DFT results

When D022 vanadium trialuminide (I4/mmm, tetragonal) is calculated with DFT-PBEsol, the mean Fermi speed is 2.222 10⁵ m/s.
When hexagonal holmium diboride (HoB2) (P6/mmm, hexagonal) (+2% biaxial strain in the (0001) plane, other dimensions held) is calculated with DFT-r2SCAN, the mean Fermi speed is 5.783 10⁵ m/s, the highest spin moment of any atom is 3.966 Bohr magnetons, the elastic strain energy is 12.23 meV per atom and the mean in-plane stress σ∥ (positive = tensile) is 8.035 GPa.
We ran rVV10 on L12 Pt3Zn (Pm-3m, cubic) (on the lattice of Pt3Ag) (remark: doubtful) and found that its mean Fermi speed is 3.537 10⁵ m/s.
When tetragonal WNbCN (P4/mmm, tetragonal) is calculated with DFT-PBEsol (remark: doubtful), the mean Fermi speed is 6.096 10⁵ m/s.
We ran LAK on orthorhombic Nb2CuAl (Pmmm, orthorhombic) (+0.5% biaxial strain in the (001) plane) (remark: doubtful) and found that its mean Fermi speed is 3.754 10⁵ m/s.
When TlPb2 (P6/mmm) is calculated with DFT-PBE (remark: doubtful), the mean Fermi speed is 9.525 10⁵ m/s.
When orthorhombic BiAlPAs (Pmm2, orthorhombic) (at 2 GPa) is calculated with revTPSS, the mean Fermi speed is 5.780 10⁵ m/s.
We ran rev-vdW-DF2 on In2NP (P-6m2) and found that its mean Fermi speed is 2.266 10⁵ m/s.